Simulation summary

EuRhO3 in Pnma
functional: DFT (r2SCAN)
Eu 5d electron count per atom (filled states): 1.1
mean energy of the filled europium 5d states measured from the valence band edge: -4.36 eV
Eu 4f electron count per atom (filled states): 6.3
mean energy of the filled europium 4f states measured from the valence band edge: -1.08 eV
Rh 4d electron count per atom (filled states): 7.2
mean energy of the filled rhodium 4d states measured from the valence band edge: -2.90 eV

CaLaPtAu in Amm2
functional: DFT (r2SCAN)
La 5d electron count per atom (filled states): 2.3
band center ε_5d − E$_F$ of occupied La states: -2.66 eV
La 4f electron count per atom (filled states): 0.2
band center ε_4f − E$_F$ of occupied La states: -2.40 eV
Pt 5d electron count per atom (filled states): 9.1
band center ε_5d − E$_F$ of occupied Pt states: -3.15 eV